Crystal  Symmetry  Method  Remark  Formation energy per atom [eV/atom]
TiGe  P4/nmm  MACE-MPA-0 (machine-learned potential)  -  -0.43
PtCoGeSi  Pmn2₁  r2SCAN+rVV10  doubtful: it includes the strain energy of another functional's geometry  -0.43
ZnGeO₂  Cmc2₁  rev-vdW-DF2  -  -1.32
PbGeSiO₆  P2  SevenNet-l3i5 (machine-learned potential)  -  -1.58
La₂FeVO₆  P4/mmm  vdW-DF-cx  doubtful: it includes the strain energy of another functional's geometry  -2.94
TaMoC2  R-3m  PET-OMat-S (machine-learned potential)  -  -0.26
ZrGeSi2O8  Cmm2  AM05  -  -2.43
In2Ga3N5  R3m  PET-OMat-S+D3(BJ) (machine-learned potential)  -  -0.32
Ca₂Hg₃Si  R3̄m  SevenNet-0 (machine-learned potential)  -  -0.28
ordered Sn₀.₅Ge₀.₅O₂  P3̄m1  rVV10  -  -1.48
ReMoS₂Te₂  P3m1  LDA  doubtful: it includes the strain energy of another functional's geometry  -0.34
KY₃S₃TeSe  P6̄  PET-OMAD-S (machine-learned potential)  -  -1.34